Simulation summary

Crystal & Case & Theory & Remark & Hirshfeld charge of the N atom (in the top atomic layer) [e] & Hirshfeld charge of the N atom (in the third atomic layer (between the dimer rows)) [e] & Hirshfeld charge of the N atom (in the third atomic layer (under a dimer row)) [e] & Hirshfeld charge of the N atom (in the fourth atomic layer (between the dimer rows)) [e] & Hirshfeld charge of the N atom (in the fourth atomic layer (under a dimer row)) [e] & Hirshfeld charge of the N atom (in the sixth atomic layer) [e] \\
\hline
2×1-reconstructed silicon (001) surface passivated with hydrogen & neutral N atom on Si's site, simulation box cross-sectional area: 2.36 nm2 & r2SCAN+rVV10 & includes a rearrangement of the surface & -0.22 & -0.32 & -0.32 & -0.32 & -0.32 & -0.32 \\